Calculated properties

Calculations on the neutral point defect Ge_{Si} (3-fold site) in HfGeSiN₄ (space group No. 8) (28-atom cell) with r2SCAN meta-GGA yield a mean outward shift of the defect site's first shell of neighbours of 0.100 Å and a largest shift of a host atom of 0.147 Å.